First-principles data

- non-crystalline Mo0.64Nb0.36: r²SCAN (remark: a learned potential made the glass) harmonic vibrational heat capacity per unit mass at 500 K 0.258 J/(g K), harmonic vibrational heat capacity per unit mass at 600 K 0.259 J/(g K)
- non-crystalline W0.68Zr0.32: r²SCAN (remark: a learned potential made the glass) harmonic vibrational heat capacity per unit mass at 100 K 0.117 J/(g K), harmonic vibrational heat capacity per unit mass at 150 K 0.139 J/(g K), harmonic vibrational heat capacity per unit mass at 200 K 0.148 J/(g K), harmonic vibrational heat capacity per unit mass at 250 K 0.153 J/(g K), harmonic vibrational heat capacity per unit mass at 300 K 0.155 J/(g K), harmonic vibrational heat capacity per unit mass at 400 K 0.158 J/(g K)
- glassy Ge0.24Sb0.28Te0.23Se0.25: r2SCAN+rVV10 (remark: a learned potential made the glass) harmonic vibrational heat capacity per unit mass at 500 K 0.245 J/(g K), harmonic vibrational heat capacity per unit mass at 600 K 0.246 J/(g K)
- non-crystalline Co0.67B0.28C0.05: r²SCAN (remark: a learned potential made the glass) harmonic vibrational heat capacity per unit mass at 500 K 0.535 J/(g K), harmonic vibrational heat capacity per unit mass at 600 K 0.548 J/(g K)
- glassy Zr0.78La0.22O1.89: r2SCAN+rVV10 (remark: a learned potential made the glass) harmonic vibrational heat capacity per unit mass at 100 K 0.174 J/(g K), harmonic vibrational heat capacity per unit mass at 150 K 0.267 J/(g K), harmonic vibrational heat capacity per unit mass at 200 K 0.337 J/(g K), harmonic vibrational heat capacity per unit mass at 250 K 0.388 J/(g K), harmonic vibrational heat capacity per unit mass at 300 K 0.424 J/(g K), harmonic vibrational heat capacity per unit mass at 400 K 0.469 J/(g K)
- glassy Hf0.53Sr0.3Sc0.17O1.615: r2SCAN+rVV10 (remark: a learned potential made the glass) harmonic vibrational heat capacity per unit mass at 100 K 0.149 J/(g K), harmonic vibrational heat capacity per unit mass at 150 K 0.217 J/(g K), harmonic vibrational heat capacity per unit mass at 200 K 0.268 J/(g K), harmonic vibrational heat capacity per unit mass at 250 K 0.305 J/(g K), harmonic vibrational heat capacity per unit mass at 300 K 0.332 J/(g K), harmonic vibrational heat capacity per unit mass at 400 K 0.365 J/(g K)
- glassy Ag0.13Ge0.16Te0.71: r2SCAN+rVV10 (remark: a learned potential made the glass) harmonic vibrational heat capacity per unit mass at 500 K 0.213 J/(g K), harmonic vibrational heat capacity per unit mass at 600 K 0.213 J/(g K)
- amorphous Si94Ca6 oxynitride with 52% N: r2SCAN+rVV10 (remark: a learned potential made the glass) harmonic vibrational heat capacity per unit mass at 500 K 0.951 J/(g K), harmonic vibrational heat capacity per unit mass at 600 K 1.02 J/(g K)
- glassy Ta0.65Zr0.27Si0.08O2.325: r2SCAN+rVV10 (remark: a learned potential made the glass) harmonic vibrational heat capacity per unit mass at 500 K 0.399 J/(g K), harmonic vibrational heat capacity per unit mass at 600 K 0.414 J/(g K)
- glassy boron calcium silicon oxynitride (Ca/(B+Ca+Si) = 0.21, Si/(B+Ca+Si) = 0.17, N/(N+O) = 0.32): r2SCAN+rVV10 (remark: a learned potential made the glass) harmonic vibrational heat capacity per unit mass at 500 K 1.07 J/(g K), harmonic vibrational heat capacity per unit mass at 600 K 1.16 J/(g K)
- glassy Zr0.41Hf0.37La0.22O1.89: r2SCAN+rVV10 (remark: a learned potential made the glass) harmonic vibrational heat capacity per unit mass at 100 K 0.146 J/(g K), harmonic vibrational heat capacity per unit mass at 150 K 0.218 J/(g K), harmonic vibrational heat capacity per unit mass at 200 K 0.272 J/(g K), harmonic vibrational heat capacity per unit mass at 250 K 0.312 J/(g K), harmonic vibrational heat capacity per unit mass at 300 K 0.341 J/(g K), harmonic vibrational heat capacity per unit mass at 400 K 0.377 J/(g K)
- amorphous Sb34Ge32Te34: r2SCAN+rVV10 (remark: a learned potential made the glass) harmonic vibrational heat capacity per unit mass at 100 K 0.181 J/(g K), harmonic vibrational heat capacity per unit mass at 150 K 0.205 J/(g K), harmonic vibrational heat capacity per unit mass at 200 K 0.215 J/(g K), harmonic vibrational heat capacity per unit mass at 250 K 0.221 J/(g K), harmonic vibrational heat capacity per unit mass at 300 K 0.224 J/(g K), harmonic vibrational heat capacity per unit mass at 400 K 0.227 J/(g K)
- amorphous Al59Y29Hf12 oxide: r2SCAN+rVV10 (remark: a learned potential made the glass) harmonic vibrational heat capacity per unit mass at 100 K 0.181 J/(g K), harmonic vibrational heat capacity per unit mass at 150 K 0.291 J/(g K), harmonic vibrational heat capacity per unit mass at 200 K 0.383 J/(g K), harmonic vibrational heat capacity per unit mass at 250 K 0.454 J/(g K), harmonic vibrational heat capacity per unit mass at 300 K 0.509 J/(g K), harmonic vibrational heat capacity per unit mass at 400 K 0.583 J/(g K)
- glassy calcium silicon aluminum oxynitride (Si/(Ca+Si+Al) = 0.38, Al/(Ca+Si+Al) = 0.22, N/(N+O) = 0.33): r2SCAN+rVV10 (remark: a learned potential made the glass) harmonic vibrational heat capacity per unit mass at 100 K 0.262 J/(g K), harmonic vibrational heat capacity per unit mass at 150 K 0.419 J/(g K), harmonic vibrational heat capacity per unit mass at 200 K 0.546 J/(g K), harmonic vibrational heat capacity per unit mass at 250 K 0.647 J/(g K), harmonic vibrational heat capacity per unit mass at 300 K 0.727 J/(g K), harmonic vibrational heat capacity per unit mass at 400 K 0.840 J/(g K)
- glassy Na2O–SiO2 (25 mol% Na2O, 75 mol% SiO2): r2SCAN+rVV10 (remark: a learned potential made the glass) harmonic vibrational heat capacity per unit mass at 100 K 0.349 J/(g K), harmonic vibrational heat capacity per unit mass at 150 K 0.511 J/(g K), harmonic vibrational heat capacity per unit mass at 200 K 0.636 J/(g K), harmonic vibrational heat capacity per unit mass at 250 K 0.735 J/(g K), harmonic vibrational heat capacity per unit mass at 300 K 0.816 J/(g K), harmonic vibrational heat capacity per unit mass at 400 K 0.936 J/(g K)
- glassy Hf0.42Al0.25La0.21Zr0.12O1.77: r2SCAN+rVV10 (remark: a learned potential made the glass) harmonic vibrational heat capacity per unit mass at 500 K 0.408 J/(g K), harmonic vibrational heat capacity per unit mass at 600 K 0.422 J/(g K)
- amorphous Hf58Ge30Si12 oxide: r2SCAN+rVV10 (remark: a learned potential made the glass) harmonic vibrational heat capacity per unit mass at 100 K 0.140 J/(g K), harmonic vibrational heat capacity per unit mass at 150 K 0.208 J/(g K), harmonic vibrational heat capacity per unit mass at 200 K 0.262 J/(g K), harmonic vibrational heat capacity per unit mass at 250 K 0.303 J/(g K), harmonic vibrational heat capacity per unit mass at 300 K 0.335 J/(g K), harmonic vibrational heat capacity per unit mass at 400 K 0.378 J/(g K)
- glassy Zn0.4B0.24Ge0.18Si0.18O1.48: r2SCAN+rVV10 (remark: a learned potential made the glass) harmonic vibrational heat capacity per unit mass at 500 K 0.720 J/(g K), harmonic vibrational heat capacity per unit mass at 600 K 0.758 J/(g K)
- amorphous Hf70Ta16Si14 oxide: r2SCAN+rVV10 (remark: a learned potential made the glass) harmonic vibrational heat capacity per unit mass at 100 K 0.121 J/(g K), harmonic vibrational heat capacity per unit mass at 150 K 0.181 J/(g K), harmonic vibrational heat capacity per unit mass at 200 K 0.228 J/(g K), harmonic vibrational heat capacity per unit mass at 250 K 0.265 J/(g K), harmonic vibrational heat capacity per unit mass at 300 K 0.293 J/(g K), harmonic vibrational heat capacity per unit mass at 400 K 0.329 J/(g K)
- glassy zirconium strontium aluminum lanthanum oxynitride (Sr/(Zr+Sr+Al+La) = 0.33, Al/(Zr+Sr+Al+La) = 0.17, La/(Zr+Sr+Al+La) = 0.05, N/(N+O) = 0.38): r2SCAN+rVV10 (remark: a learned potential made the glass) harmonic vibrational heat capacity per unit mass at 100 K 0.197 J/(g K), harmonic vibrational heat capacity per unit mass at 150 K 0.286 J/(g K), harmonic vibrational heat capacity per unit mass at 200 K 0.354 J/(g K), harmonic vibrational heat capacity per unit mass at 250 K 0.404 J/(g K), harmonic vibrational heat capacity per unit mass at 300 K 0.440 J/(g K), harmonic vibrational heat capacity per unit mass at 400 K 0.485 J/(g K)
- glassy aluminum hafnium oxynitride (Hf/(Al+Hf) = 0.44, N/(N+O) = 0.05): r2SCAN+rVV10 (remark: a learned potential made the glass) harmonic vibrational heat capacity per unit mass at 500 K 0.477 J/(g K), harmonic vibrational heat capacity per unit mass at 600 K 0.497 J/(g K)
- amorphous Ga31In29Sn21Zn19 oxide: r2SCAN+rVV10 (remark: a learned potential made the glass) harmonic vibrational heat capacity per unit mass at 100 K 0.182 J/(g K), harmonic vibrational heat capacity per unit mass at 150 K 0.266 J/(g K), harmonic vibrational heat capacity per unit mass at 200 K 0.331 J/(g K), harmonic vibrational heat capacity per unit mass at 250 K 0.379 J/(g K), harmonic vibrational heat capacity per unit mass at 300 K 0.414 J/(g K), harmonic vibrational heat capacity per unit mass at 400 K 0.458 J/(g K)
- non-crystalline Fe0.87B0.13: r²SCAN (remark: a learned potential made the glass) harmonic vibrational heat capacity per unit mass at 500 K 0.477 J/(g K), harmonic vibrational heat capacity per unit mass at 600 K 0.484 J/(g K)
- glassy Si–O (33.3 at.% Si and 66.7 at.% O): r2SCAN+rVV10 (remark: a learned potential made the glass) harmonic vibrational heat capacity per unit mass at 500 K 0.968 J/(g K), harmonic vibrational heat capacity per unit mass at 600 K 1.03 J/(g K)